DFT results

When CoZrSi (space group Pnma, orthorhombic) is calculated with DFT-r2SCAN, the ΔE_f is -0.8 eV/atom.